Calculated properties

1. CsCl-type ScRu, (110) slab, ScRu-terminated, with ScRu beneath: r2SCAN Δz of surface Sc (positive away from the slab center) -0.04 Å, Δz of surface Ru (positive away from the slab center) -0.05 Å
2. BaSrGa3 (space group Cmcm), (131) surface, ending in Ga over Ga and Ba: r2SCAN Δz of surface Ga (positive away from the slab center) -0.44 Å
3. Sr4AlTaO8 (space group Cmmm), (010) surface, ending in Sr2O2 over AlTaO4: r2SCAN Δz of surface Sr (positive away from the slab center) -0.02 Å, Δz of surface O (positive away from the slab center) -0.02 Å
4. CaLa5Y6 (space group C2/m), (001) surface, ending in half a plane of CaLa2 over 3 Y: r2SCAN Δz of surface Ca (positive away from the slab center) 0.02 Å, Δz of surface La (positive away from the slab center) -0.17 Å
5. cubic RbY3F10 (space group No. 225), (110) slab, terminated by F (out of 5 F), with 2 F, 2 Y, 4 F (out of 5 F) and Rb2Y2F6 beneath: r2SCAN Δz of surface F (positive away from the slab center) 0.04 Å
6. Bi2O2Se (space group C2/c), (100) surface, ending in Bi over O: r2SCAN+rVV10 Δz of surface Bi (positive away from the slab center) -0.07 Å
7. trigonal BaHfV2O8 (space group No. 164), (10-12) slab, O-terminated, with O beneath: r2SCAN Δz of surface O (positive away from the slab center) -0.67 Å
8. SrRuO3 (space group C2221), (010) surface, ending in half a plane of Sr2O2 over 2 O: r2SCAN Δz of surface Sr (positive away from the slab center) -0.35 Å, Δz of surface O (positive away from the slab center) -0.23 Å
9. PtPS4 (space group P-1), (01-1) surface, ending in S over S and 2 S: r2SCAN+rVV10 Δz of surface S (positive away from the slab center) -0.02 Å
10. layered perovskite La2Ti2O7 (space group No. 4), (100) slab, TiO2-terminated, with TiO beneath: r2SCAN Δz of surface Ti (positive away from the slab center) -0.21 Å
11. orthorhombic Sr2ZrO4 (space group No. 55), (101) slab, O-terminated, with O and Sr beneath: r2SCAN Δz of surface O (positive away from the slab center) -0.79 Å
12. triclinic CuAlCOCl4 (space group No. 2), (001) slab, terminated by 2 Cl, with CuAlCO beneath: r2SCAN+rVV10 Δz of surface Cl (positive away from the slab center) 0.01 Å
13. monoclinic La2NiScO6 (space group No. 14), (010) slab, O-terminated, with O and La2NiScO2 beneath: r2SCAN+U Δz of surface O (positive away from the slab center) -0.31 Å
14. tetragonal Pt5InP (space group No. 123), (101) slab, terminated by a half layer of Pt, with Pt and Pt beneath: r2SCAN Δz of surface Pt (positive away from the slab center) -0.35 Å
15. iridarsenite (IrAs2) (space group No. 14), (010) slab, As-terminated, with Ir beneath: r2SCAN Δz of surface As (positive away from the slab center) 0.04 Å
16. Na4CdP2 (space group R-3m), (0001) surface, ending in Na over P: r2SCAN+rVV10 Δz of surface Na (positive away from the slab center) -0.14 Å